Relaxed structures from a DFT study of Re on Si's site at the 30° Shockley partial in Si (Fd-3m)

They can include metastable forms and reference structures, such as a clean host or a free molecule. Learned potentials proposed many of the starting structures, and made any amorphous part.

The defect in the dipole's cell (ReSi575, charge -1), relaxed in r2SCAN:
576
Lattice="20.5541 -18.8822 0.9265 19.5229 18.8822 -0.7957 0 0 15.3992" pbc="T T T"
Si 11.992 9.033 -0.326
Si 27.567 9.823 -0.261
Si 16.499 5.89 -0.152
Si 25.384 6.669 -0.173
Si 25.362 9.018 -0.182
Si 14.233 9.811 -0.2
Si 14.256 12.178 -0.194
Si 16.551 3.533 -0.086
Si 23.229 3.529 -0.071
Si 23.173 5.882 -0.124
Si 18.725 6.669 -0.123
Si 18.704 9.026 -0.139
Si 20.928 9.808 -0.133
Si 20.935 12.165 -0.106
Si 23.156 12.948 -0.13
Si 16.491 12.962 -0.119
Si 16.54 15.324 -0.064
Si 23.191 15.305 -0.065
Si 21.02 2.74 -0.047
Si 18.79 16.107 -0.018
Si 12.38 -0.411 0.141
Si 18.916 -0.399 0.081
Si 14.552 0.39 0.067
Si 21.121 0.386 0.06
Si 25.762 -2.749 0.245
Si 12.422 -2.779 0.267
Si 28.094 -6.658 0.396
Si 10.288 -6.036 0.438
Si 10.284 -3.728 0.438
Si 30.351 -3.452 0.407
Si 30.325 -5.836 0.488
Si 8.047 -6.728 0.558
Si 5.876 -2.774 0.673
Si 32.631 -2.682 0.809
Si 5.952 -0.393 0.851
Si 3.788 0.408 0.943
Si 39.553 -0.408 1.073
Si 37.369 0.412 1.129
Si 4.064 2.764 1.165
Si 6.332 3.531 1.244
Si 32.809 -0.362 1.328
Si 6.378 5.896 1.318
Si 33.119 3.608 1.443
Si 33.135 5.946 1.488
Si 8.627 6.651 1.516
Si 28.702 6.716 1.614
Si 28.688 9.054 1.635
Si 10.878 9.849 1.571
Si 9.186 -0.625 1.719
Si 10.95 2.694 1.68
Si 30.905 2.891 1.665
Si 13.136 5.881 1.678
Si 26.507 5.894 1.74
Si 15.356 9.028 1.735
Si 13.174 3.518 1.761
Si 26.552 3.541 1.79
Si 19.842 5.881 1.81
Si 15.369 6.667 1.759
Si 22.06 6.664 1.801
Si 22.037 9.017 1.788
Si 17.587 9.814 1.782
Si 24.253 9.798 1.752
Si 24.253 12.148 1.776
Si 17.601 12.175 1.804
Si 19.832 12.955 1.829
Si 28.841 -0.379 1.944
Si 24.482 0.389 1.937
Si 17.681 2.743 1.862
Si 24.353 2.743 1.853
Si 19.898 3.526 1.867
Si 19.882 15.313 1.897
Si 22.11 16.106 1.884
Si 15.597 -0.4 2.041
Si 22.276 -0.401 1.975
Si 11.246 0.368 2.038
Si 17.803 0.391 2.003
Si 17.969 -16.106 2.107
Si 20.193 -15.314 2.084
Si 20.179 -3.535 2.111
Si 15.724 -2.754 2.127
Si 22.397 -2.754 2.114
Si 20.243 -12.958 2.154
Si 15.823 -12.156 2.209
Si 22.471 -12.176 2.169
Si 15.822 -9.808 2.233
Si 22.489 -9.816 2.197
Si 18.038 -9.026 2.194
Si 24.721 -9.038 2.242
Si 18.016 -6.673 2.18
Si 24.712 -6.675 2.219
Si 13.57 -5.907 2.244
Si 20.233 -5.89 2.169
Si 13.527 -3.553 2.193
Si 26.912 -3.524 2.21
Si 26.943 -5.888 2.292
Si 9.169 -2.885 2.329
Si 29.143 -2.709 2.272
Si 30.887 0.639 2.285
Si 29.203 -9.848 2.397
Si 11.388 -9.067 2.353
Si 11.375 -6.729 2.374
Si 31.456 -6.649 2.449
Si 6.942 -5.958 2.502
Si 6.961 -3.619 2.547
Si 33.706 -5.897 2.647
Si 33.759 -3.531 2.724
Si 7.257 0.365 2.699
Si 36.02 -2.768 2.811
Si 2.718 -0.407 2.863
Si 0.528 0.398 2.916
Si 36.287 -0.412 3.041
Si 34.124 0.398 3.154
Si 7.478 2.706 3.151
Si 34.201 2.774 3.326
Si 32.029 6.717 3.432
Si 9.748 3.434 3.536
Si 9.754 5.827 3.475
Si 11.993 9.034 3.526
Si 29.792 3.725 3.557
Si 29.787 6.031 3.555
Si 11.989 6.652 3.575
Si 14.232 9.818 3.646
Si 27.582 9.808 3.589
Si 14.318 2.736 3.727
Si 27.657 2.766 3.717
Si 16.495 5.881 3.699
Si 23.183 5.881 3.724
Si 18.721 6.667 3.727
Si 25.394 6.673 3.674
Si 18.704 9.025 3.709
Si 25.368 9.023 3.667
Si 20.929 9.808 3.715
Si 14.248 12.188 3.664
Si 20.942 12.166 3.742
Si 23.166 12.95 3.718
Si 16.492 12.958 3.736
Si 27.701 0.397 3.839
Si 21.028 2.741 3.801
Si 16.545 3.524 3.767
Si 23.237 3.527 3.776
Si 16.547 15.318 3.812
Si 23.214 15.308 3.78
Si 18.788 16.105 3.84
Si 18.958 -0.396 3.918
Si 25.527 -0.4 3.912
Si 14.439 0.386 3.949
Si 21.163 0.389 3.897
Si 21.276 -16.116 4
Si 23.518 -15.321 4.024
Si 19.055 -2.75 4.024
Si 12.227 -0.429 4.047
Si 16.885 -15.307 4.054
Si 16.918 -12.953 4.118
Si 23.577 -12.962 4.097
Si 19.138 -12.17 4.088
Si 19.146 -9.814 4.116
Si 21.37 -9.032 4.119
Si 21.351 -6.676 4.103
Si 16.902 -5.892 4.106
Si 23.576 -5.897 4.128
Si 16.847 -3.539 4.052
Si 23.527 -3.541 4.061
Si 12.415 -2.775 4.124
Si 25.748 -2.747 4.096
Si 25.819 -12.186 4.161
Si 12.508 -9.835 4.25
Si 25.846 -9.818 4.181
Si 14.713 -9.029 4.168
Si 14.692 -6.68 4.158
Si 28.096 -6.656 4.244
Si 28.086 -9.037 4.295
Si 10.245 -5.917 4.296
Si 30.336 -5.838 4.338
Si 10.225 -3.556 4.301
Si 30.351 -3.449 4.269
Si 8.045 -6.727 4.41
Si 5.918 -2.793 4.515
Si 32.637 -2.733 4.647
Si 6.133 -0.431 4.638
Si 3.925 0.39 4.747
Si 30.933 0.619 4.734
Si 32.983 -0.404 5.043
Si 39.491 -0.408 4.96
Si 37.297 0.396 5.026
Si 4.084 2.755 5.004
Si 6.346 3.52 5.077
Si 6.386 5.888 5.16
Si 33.134 3.618 5.27
Si 33.139 5.953 5.335
Si 30.933 2.87 5.388
Si 8.632 6.648 5.361
Si 10.876 9.845 5.425
Si 10.923 2.68 5.545
Si 13.127 5.87 5.531
Si 28.697 6.723 5.518
Si 28.687 9.058 5.512
Si 13.159 3.502 5.615
Si 26.544 3.545 5.641
Si 26.501 5.898 5.598
Si 15.362 6.661 5.607
Si 22.062 6.663 5.647
Si 15.355 9.024 5.581
Si 22.036 9.016 5.636
Si 17.588 9.807 5.631
Si 24.252 9.796 5.602
Si 24.249 12.145 5.631
Si 28.985 -0.357 5.697
Si 17.686 2.744 5.709
Si 24.346 2.744 5.711
Si 19.902 3.527 5.714
Si 19.845 5.882 5.657
Si 17.606 12.167 5.657
Si 19.838 12.952 5.676
Si 19.895 15.31 5.744
Si 22.123 16.106 5.725
Si 15.633 -0.401 5.846
Si 17.829 0.392 5.824
Si 24.446 0.39 5.833
Si 20.182 -15.319 5.94
Si 22.249 -0.402 5.855
Si 17.954 -16.116 5.963
Si 20.236 -12.961 6.007
Si 22.465 -12.174 6.022
Si 22.487 -9.814 6.047
Si 18.038 -9.025 6.046
Si 18.013 -6.673 6.034
Si 20.229 -5.891 6.021
Si 13.533 -3.557 6.042
Si 20.172 -3.537 5.962
Si 15.73 -2.755 5.97
Si 22.386 -2.755 5.964
Si 11.09 0.348 5.988
Si 15.826 -12.153 6.057
Si 15.822 -9.805 6.085
Si 24.721 -9.034 6.093
Si 24.716 -6.67 6.067
Si 13.575 -5.909 6.088
Si 26.951 -5.879 6.14
Si 26.919 -3.511 6.054
Si 29.157 -2.692 6.118
Si 29.203 -9.851 6.247
Si 11.388 -9.07 6.18
Si 11.379 -6.733 6.176
Si 31.446 -6.654 6.309
Si 9.144 -2.875 6.307
Si 6.936 -5.961 6.357
Si 6.944 -3.624 6.426
Si 33.694 -5.898 6.514
Si 33.73 -3.529 6.59
Si 35.994 -2.767 6.675
Si 2.777 -0.406 6.659
Si 0.583 0.397 6.725
Si 7.093 0.393 6.652
Si 36.153 -0.403 6.939
Si 9.143 -0.622 6.963
Si 7.449 2.724 7.022
Si 33.944 0.415 7.058
Si 34.159 2.778 7.178
Si 9.746 5.831 7.33
Si 32.031 6.714 7.284
Si 9.733 3.443 7.392
Si 29.854 3.541 7.395
Si 29.832 5.903 7.397
Si 11.985 6.652 7.426
Si 11.992 9.031 7.378
Si 27.567 9.824 7.442
Si 16.5 5.889 7.548
Si 25.384 6.669 7.527
Si 25.362 9.018 7.518
Si 14.234 9.809 7.494
Si 14.256 12.176 7.516
Si 27.852 0.419 7.638
Si 14.332 2.737 7.574
Si 27.661 2.764 7.56
Si 16.552 3.532 7.614
Si 23.228 3.529 7.629
Si 23.173 5.882 7.576
Si 18.726 6.668 7.576
Si 18.705 9.025 7.561
Si 20.929 9.807 7.566
Si 20.937 12.164 7.595
Si 23.157 12.948 7.569
Si 16.498 12.953 7.585
Si 23.196 15.304 7.634
Si 25.637 -0.396 7.731
Si 21.02 2.74 7.653
Si 16.555 15.314 7.66
Si 18.8 16.104 7.683
Si 21.288 -16.117 7.843
Si 12.38 -0.411 7.841
Si 18.915 -0.399 7.781
Si 14.552 0.389 7.767
Si 21.12 0.386 7.76
Si 16.861 -15.321 7.908
Si 23.529 -15.325 7.864
Si 23.581 -12.965 7.94
Si 19.13 -12.176 7.94
Si 16.84 -3.538 7.905
Si 23.523 -3.537 7.904
Si 19.048 -2.752 7.877
Si 25.746 -2.748 7.936
Si 16.908 -12.962 7.969
Si 25.823 -12.194 8.005
Si 19.144 -9.818 7.966
Si 25.845 -9.824 8.028
Si 14.707 -9.033 8.02
Si 21.368 -9.034 7.969
Si 14.682 -6.684 8.011
Si 21.353 -6.676 7.951
Si 16.892 -5.892 7.958
Si 23.579 -5.895 7.976
Si 12.422 -2.779 7.967
Si 12.493 -9.822 8.102
Si 28.084 -9.041 8.145
Si 28.088 -6.659 8.096
Si 10.288 -6.036 8.139
Si 10.284 -3.728 8.138
Si 30.325 -3.444 8.129
Si 30.323 -5.836 8.196
Si 8.047 -6.727 8.259
Si 5.879 -2.774 8.371
Si 32.599 -2.721 8.51
Si 5.953 -0.393 8.549
Si 3.788 0.408 8.642
Si 39.548 -0.41 8.771
Si 37.355 0.393 8.829
Si 4.064 2.763 8.864
Si 6.332 3.53 8.943
Si 32.832 -0.39 9
Si 6.377 5.894 9.018
Si 33.12 3.595 9.151
Si 33.135 5.936 9.19
Si 8.626 6.649 9.216
Si 28.703 6.713 9.319
Si 28.688 9.052 9.338
Si 10.876 9.844 9.275
Si 9.186 -0.625 9.418
Si 10.95 2.694 9.38
Si 30.911 2.858 9.365
Si 13.136 5.881 9.379
Si 26.506 5.894 9.441
Si 15.354 9.033 9.437
Si 13.174 3.518 9.46
Si 26.551 3.541 9.492
Si 19.842 5.881 9.511
Si 15.367 6.67 9.457
Si 22.06 6.664 9.502
Si 22.036 9.017 9.489
Si 17.587 9.812 9.482
Si 24.253 9.799 9.452
Si 24.252 12.148 9.477
Si 17.601 12.172 9.517
Si 19.833 12.954 9.529
Si 28.834 -0.377 9.647
Si 24.48 0.389 9.639
Si 17.681 2.744 9.562
Si 24.352 2.743 9.553
Si 19.898 3.526 9.567
Si 19.889 15.311 9.6
Si 22.114 16.105 9.581
Si 15.597 -0.4 9.741
Si 22.274 -0.401 9.676
Si 11.246 0.368 9.737
Si 17.803 0.391 9.703
Si 17.962 -16.12 9.804
Si 20.188 -15.322 9.783
Si 20.177 -3.537 9.811
Si 15.725 -2.754 9.828
Si 22.394 -2.755 9.813
Si 20.238 -12.965 9.854
Si 15.821 -12.161 9.911
Si 22.467 -12.181 9.869
Si 15.821 -9.812 9.933
Si 22.485 -9.821 9.896
Si 18.037 -9.028 9.894
Si 24.717 -9.043 9.942
Si 18.015 -6.675 9.88
Si 24.705 -6.681 9.917
Si 13.57 -5.906 9.945
Si 20.232 -5.891 9.868
Si 13.527 -3.553 9.893
Si 26.878 -3.532 9.897
Si 26.934 -5.895 9.993
Si 9.169 -2.885 10.03
Si 29.091 -2.712 9.968
Si 30.905 0.597 9.986
Si 29.201 -9.851 10.099
Si 11.388 -9.067 10.055
Si 11.375 -6.728 10.075
Si 31.449 -6.656 10.158
Si 6.941 -5.957 10.203
Si 6.961 -3.618 10.248
Si 33.702 -5.911 10.359
Si 33.753 -3.549 10.407
Si 7.256 0.364 10.398
Si 36.019 -2.779 10.524
Si 2.717 -0.408 10.559
Si 0.527 0.396 10.614
Si 36.295 -0.425 10.753
Si 34.122 0.347 10.87
Si 7.477 2.705 10.851
Si 34.198 2.738 11.026
Si 32.03 6.71 11.133
Si 9.747 3.434 11.236
Si 9.753 5.826 11.176
Si 11.992 9.034 11.23
Si 29.8 3.702 11.258
Si 29.791 6.013 11.253
Si 11.988 6.653 11.275
Si 14.229 9.825 11.347
Si 27.581 9.809 11.289
Si 14.318 2.737 11.427
Si 27.656 2.765 11.418
Si 16.494 5.885 11.399
Si 23.183 5.881 11.424
Si 18.72 6.667 11.427
Si 25.394 6.673 11.374
Si 18.703 9.025 11.411
Si 25.367 9.023 11.367
Si 20.928 9.809 11.416
Si 14.241 12.196 11.387
Si 20.941 12.167 11.443
Si 16.487 12.96 11.44
Si 23.164 12.95 11.417
Si 27.701 0.399 11.544
Si 21.028 2.741 11.501
Si 16.544 3.527 11.466
Si 23.237 3.527 11.476
Si 16.545 15.315 11.53
Si 23.213 15.309 11.481
Si 18.787 16.105 11.534
Si 18.958 -0.396 11.619
Si 25.528 -0.401 11.611
Si 14.439 0.387 11.648
Si 21.162 0.388 11.598
Si 21.275 -16.118 11.699
Si 23.516 -15.323 11.723
Si 19.056 -2.75 11.726
Si 12.226 -0.429 11.747
Si 16.878 -15.322 11.753
Si 16.914 -12.965 11.817
Si 23.575 -12.964 11.796
Si 19.134 -12.176 11.788
Si 19.144 -9.819 11.816
Si 21.367 -9.036 11.818
Si 21.349 -6.679 11.802
Si 16.902 -5.893 11.806
Si 23.575 -5.9 11.828
Si 16.849 -3.54 11.752
Si 23.523 -3.543 11.761
Si 12.415 -2.775 11.824
Si 25.742 -2.75 11.797
Si 25.816 -12.19 11.86
Si 12.509 -9.84 11.95
Si 25.842 -9.823 11.88
Si 14.713 -9.031 11.868
Si 14.692 -6.682 11.858
Si 28.089 -6.664 11.943
Si 30.291 -3.457 11.935
Si 28.08 -9.043 11.996
Si 10.244 -5.916 11.996
Si 30.322 -5.846 12.044
Si 10.225 -3.555 12.002
Si 8.045 -6.726 12.11
Si 5.916 -2.793 12.215
Si 32.573 -2.785 12.301
Si 6.131 -0.431 12.337
Si 3.923 0.39 12.446
Si 30.968 0.58 12.447
Si 39.496 -0.41 12.659
Si 37.308 0.401 12.734
Si 4.082 2.753 12.704
Si 33.011 -0.469 12.788
Si 6.344 3.517 12.777
Si 6.383 5.885 12.859
Si 33.138 3.6 12.97
Si 33.142 5.939 13.034
Si 30.941 2.842 13.089
Si 8.627 6.644 13.061
Si 10.867 9.845 13.123
Si 10.922 2.681 13.245
Si 13.126 5.872 13.231
Si 28.699 6.718 13.212
Si 28.688 9.056 13.208
Si 13.158 3.503 13.315
Si 26.545 3.544 13.342
Si 26.501 5.897 13.297
Si 15.36 6.665 13.307
Si 22.062 6.664 13.347
Si 15.351 9.028 13.282
Si 22.035 9.017 13.336
Si 17.585 9.81 13.332
Si 24.251 9.796 13.301
Si 24.248 12.145 13.331
Si 28.992 -0.364 13.394
Si 17.685 2.745 13.408
Si 24.347 2.743 13.411
Si 19.901 3.528 13.414
Si 19.844 5.882 13.357
Si 17.603 12.17 13.358
Si 19.834 12.954 13.376
Si 19.889 15.313 13.443
Si 22.118 16.107 13.425
Si 15.633 -0.401 13.546
Si 17.829 0.393 13.523
Si 24.448 0.388 13.533
Si 20.184 -15.316 13.639
Si 22.25 -0.403 13.555
Si 17.959 -16.114 13.661
Si 20.237 -12.96 13.707
Si 22.466 -12.173 13.721
Si 22.488 -9.814 13.747
Si 18.038 -9.027 13.746
Si 18.014 -6.674 13.734
Si 20.23 -5.892 13.721
Si 13.534 -3.557 13.742
Si 20.175 -3.537 13.664
Si 15.731 -2.755 13.669
Si 22.391 -2.756 13.668
Si 11.089 0.349 13.688
Si 15.826 -12.158 13.756
Si 15.822 -9.809 13.783
Si 24.721 -9.034 13.793
Si 24.717 -6.671 13.768
Si 13.575 -5.909 13.787
Si 26.951 -5.881 13.84
Si 26.919 -3.513 13.753
Si 29.152 -2.698 13.817
Si 29.199 -9.857 13.947
Si 11.388 -9.07 13.878
Si 11.379 -6.733 13.874
Si 31.45 -6.656 14.006
Si 9.143 -2.874 14.007
Si 6.934 -5.96 14.057
Si 6.942 -3.623 14.126
Si 33.686 -5.827 14.23
Re 33.662 -3.47 14.256
Si 35.923 -2.763 14.361
Si 2.777 -0.406 14.359
Si 0.585 0.398 14.425
Si 7.09 0.393 14.352
Si 36.184 -0.408 14.648
Si 9.141 -0.622 14.662
Si 7.448 2.723 14.721
Si 33.969 0.399 14.785
Si 34.164 2.765 14.881
Si 9.746 5.831 15.029
Si 32.032 6.713 14.979
Si 9.732 3.443 15.092
Si 29.855 3.543 15.086
Si 29.833 5.903 15.092
Si 11.983 6.654 15.126
Si 27.858 0.415 15.334
Si 14.331 2.737 15.273
Si 27.664 2.761 15.26
Si 25.643 -0.398 15.43
Si 21.289 -16.115 15.543
Si 16.862 -15.319 15.607
Si 23.528 -15.324 15.563
Si 23.581 -12.965 15.64
Si 19.132 -12.173 15.64
Si 16.841 -3.538 15.604
Si 23.535 -3.535 15.609
Si 19.049 -2.752 15.577
Si 16.91 -12.962 15.669
Si 25.823 -12.194 15.704
Si 19.146 -9.817 15.666
Si 25.846 -9.824 15.728
Si 14.707 -9.034 15.718
Si 21.37 -9.032 15.669
Si 14.682 -6.684 15.71
Si 21.356 -6.674 15.651
Si 16.893 -5.892 15.657
Si 23.583 -5.893 15.677
Si 12.494 -9.822 15.799
Si 28.083 -9.039 15.843
